{"formula": "trigonal lithium niobate", "case": "Nb-site Y", "xc": "r2SCAN with HSE06 band edges", "remark": "a further charge may be stable", "most positive stable charge state [e]": 0.00}
{"formula": "W-site Fe next to a Se-site O in an unsupported 2H-WSe2 monolayer", "xc": "HSE06", "remark": "a charge is only barely stable", "maximum stable charge state [e]": 1, "most negative thermodynamically stable charge [e]": -1}
{"formula": "HfZrO4", "sg": "P-1", "case": "Cu on Hf's site, an ordered alloy", "xc": "DD-RSH-CAM", "remark": "a further charge may be stable; this method missed its lab check", "most positive stable charge state [e]": 1}
{"formula": "ordered Mg0.5Zn0.5O", "sg": "Pmc2_1, no. 26", "case": "Mg-site Ca, ordered alloy", "xc": "DD-RSH-CAM", "remark": "a further charge may be stable", "most positive stable charge state [e]": 1, "minimum stable charge q_min [e]": 0.00}
{"formula": "ordered AlSb0.125As0.875", "sg": "F-43m, no. 216", "case": "Sb-site Br, ordered alloy", "xc": "DD-RSH-CAM", "remark": "a further charge may be stable", "most positive stable charge state [e]": 2, "minimum stable charge q_min [e]": 0.00}
{"formula": "ordered Ga0.125Al0.875N", "sg": "Cm, no. 8", "case": "Al-site Li, ordered alloy, Wyckoff position 2a, coordinated by 4 N at an average distance of 1.90 Å", "xc": "r2SCAN with HSE06 band edges", "remark": "a further charge may be stable", "most positive stable charge state [e]": 0.00}
{"formula": "tetragonal BaTiO3", "sg": "P4mm", "case": "Sc on Ba's site", "xc": "HSE06", "remark": "the perfect host is probably unstable at 0 K; a further charge may be stable; this method missed its lab check", "most positive stable charge state [e]": 1, "minimum stable charge q_min [e]": 0.00}
{"formula": "ordered Ga0.5Al0.5Sb", "sg": "P-4m2, no. 115", "case": "Al-site Li, ordered alloy", "xc": "DD-RSH-CAM", "remark": "a further charge may be stable", "most positive stable charge state [e]": 0.00, "minimum stable charge q_min [e]": -2}